DFT results

When AuAg2Cu2In7 in P2 (pressurized to 2 GPa) is calculated with r2SCAN, the calculated bandgap energy is 0.00 eV.